{"compound": "wurtzite-stannite Cu2ZnGeS4", "space_group": "Pmn21", "system": "I substituting for S (site 1 of 3), 1 in 16", "method": "r2SCAN+D3(BJ)", "remark": "doubtful: it includes the strain energy of another functional's geometry", "substitution energy E_sub [eV]": 1.9}
{"compound": "6R-tantalum(IV) selenide", "system": "Sb_Se (site 2 of 4), 1 in every 16 substituted", "method": "HSE06+D3(BJ)", "substitution energy E_sub [eV]": 2.2}